First-principles data

crystal	symmetry	case	theory	remark	result
Fe₂Ge₄SeTe₅	C2/m	-	DFT (PBEsol)	-	volumetric mass density 6.829 g/cm^3; ⟨dNN⟩ 2.709 angstrom; length of lattice vector a 12.99 angstrom; unit cell dimension b 4.141 angstrom; c lattice constant 11.18 angstrom; conventional unit-cell parameter β 115.1 °
CuCd₂GaS₄	I-42m	-1% uniaxial deformation along [001]	HSE06 hybrid DFT	-	calculated lowest direct bandgap 1.940 eV; hole effective mass (harmonic mean over directions) 0.779 mₑ; E_strained − E_unstrained 0.327 meV atom⁻¹; axial stress under uniaxial loading (tensile positive) -0.466 GPa
C₁₆H₁₁IO	P1	-	PBEsol+D3(BJ)	-	calculated lowest direct bandgap 2.015 eV
Mg2MnPN4	Fmm2	-	DFT (PBEsol)	doubtful: the gap is so narrow that the bands may be crossed or inverted	calculated band gap Eg 0.06 eV
Fe₂PtAlC	P4/mmm	-	DFT-LDA	doubtful	formation enthalpy -0.16 eV per atom
V2Pd3	I4/mmm	-3% uniaxial strain along [110]	OFR2	-	DOS within ~0.2 eV of EF 0.998 states/eV per atom
VCoNiSi₃	R3m	+0.75% uniaxial deformation along [1-100]	DFT (PBEsol)	doubtful: the gap is so narrow that the bands may be crossed or inverted	calculated band gap Eg 0.02 eV
AuNCO	Cmcm	-	DFT-LDA	-	calculated lowest direct bandgap 1.212 eV
Cs₄CdSc₂Cl₁₂	R-3m	shear strain of +2.25% between the [11-20] and [1-100] directions	HSE06 hybrid DFT	doubtful	CBM effective mass 2.07 mₑ
HfTiNi₂Ge₄	P4mm	-	DFT-LDA	-	DOS within ~0.2 eV of EF 0.684 states/eV per atom
GaInPAs	Ima2	-	GW (G0W0 from r2SCAN)	-	calculated band gap Eg 1.09 eV
In3Ga4N6As	Cm	-	PET-OMat-S (machine-learned potential)	-	Voigt–Reuss–Hill shear modulus 63.75 GPa; Young's modulus (Voigt–Reuss–Hill average) 162.3 GPa; Poisson's ratio νH in the Hill approximation 0.273; empirical-model Hv 9.627 GPa; polycrystalline longitudinal elastic wave velocity vl 5.734 km s⁻¹; isotropic aggregate VS 3.204 km s⁻¹
Pt₃CuAl₄	Pmmm	-	PET-OMat-S (machine-learned potential)	-	average volume per atom 14.4 Å3/atom
Zr₆FeCd₅	Immm	-	PBEsol+DMFT	-	maximum dynamically screened moment of a d shell in the paramagnetic state 0.334 Bohr magnetons; highest instantaneous on-site magnetic moment of the d electrons 1.773 Bohr magnetons; m*/m_band 1.100
ScGaAlN3	P3m1	+3.6% shear strain between [0001] and [11-20]	r2SCAN+rVV10	-	calculated lowest direct bandgap 2.315 eV
V₂CSb	P6₃/mmc	(0001) plane strained biaxially by +3%	PET-MAD-S 1.6 (machine-learned potential)	-	E_strained − E_unstrained 22.12 meV atom⁻¹; average in-plane normal stress (+ tensile, − compressive) 8.531 GPa
Cs₂CuAuCl₂Br₄	I4/mmm	-1% uniaxial deformation along [100]	r2SCAN meta-GGA	doubtful	hole effective mass (harmonic mean over directions) 0.298 mₑ
Zr5Al2Ge3	R-3m	-	PET-OMat-S (machine-learned potential)	-	average volume per atom 21.4 Å3/atom
Sr3Ga2O6	R-3c	-	MACE-MPA-0 (machine-learned potential)	-	Voigt–Reuss–Hill shear modulus 23.15 GPa; Young's modulus (Voigt–Reuss–Hill average) 62.15 GPa; stiffness matrix element C11 119.5 GPa; stiffness matrix element C12 78.87 GPa; stiffness matrix element C13 30.29 GPa; stiffness matrix element C33 93.88 GPa
Zr2NiSi3	P63/mmc	-	r2SCAN meta-GGA	-	formation enthalpy -0.69 eV per atom
A-type La₂O₃	-	shear strain of +3.6% between the [0001] and [1-100] directions	r2SCAN meta-GGA	-	E_strained − E_unstrained 4.349 meV atom⁻¹; shear stress component 2.371 GPa
YPd₆Sb	P4/mmm	-	DFT-LDA	-	DOS within ~0.2 eV of EF 0.389 states/eV per atom
HfTiVTe₆	P3m1	-	PBEsol+SOC	-	magnetic moment per atom 0.14 μB per atom
Hf₂Nb₃WN₆	Amm2	-	DFT (PBEsol)	-	average volume per atom 10.6 Å3/atom